Au3Ge (Pm-3m) was studied in PET-OMAD-S (machine-learned potential), where its frequency of the lowest Γ-point optical mode (negative values denote imaginary frequencies) equals 29.75 cm^-1. Within SevenNet-l3i5+D3(BJ) (machine-learned potential), CCl4 (#121) is found to have a frequency of the lowest Γ-point optical mode (negative values denote imaginary frequencies) of 45.28 cm^-1. RhSc3S6 (#148) was studied in DFT-PBEsol, where its bulk modulus K equals 74 GPa. Within DFT (LDA), NbCo3Al2 (#123) is found to have a bulk modulus K of 220 GPa.